First-principles data

[r2SCAN+rVV10] low-density amorphous form of SiO₂, one HF molecule, at one cell's bottleneck, in a ring of 9 Si and 9 O atoms, centred 2.56 Å from the nearest atom of the undisturbed glass, closest contact H to O 2.08 Å, at the transition state (remark: the glass is a bond-switching model; a lower path may be missing): highest harmonic eigenfrequency of the guest with the glass immobilised = 3930 cm^-1, 2nd highest harmonic frequency from the guest-only partial Hessian = 420 cm^-1, 3rd highest harmonic frequency of the guest (host atoms fixed) = 220 cm^-1, 4th highest harmonic normal-mode frequency of the gas species with the glass network fixed = 140 cm^-1, 5th highest harmonic normal-mode frequency of the gas species with the glass network fixed = 70 cm^-1